compound  space group  case  method  density of states within about 0.2 eV of the Fermi level [states/eV per atom]
orthorhombic titanium molybdenum nitride Ti3MoN2  Imm2  (010) surface, film thickness 8.3 Å  DFT (PBEsol)  0.851